Computed values

formula; case; theory; remark; b(⁹¹Zr) (axial hf coupling, A∥ = a + 2b) [MHz]
monoclinic ZrO₂; Nb_Zr-v_O, charge -1, spin 1, on the O site with 4 Zr at a mean 2.21 Å, about C1 symmetry, nucleus: Zr with 7 O at 2.05 to 2.29 Å, 3.43 Å from the atom with the most spin; r2SCAN on HSE06 geometries; "hardly checked against measurements for such a metal; the isotropic part lacks core polarization; in a test radical the isotropic part was over 25% off the all-electron value"; 0.21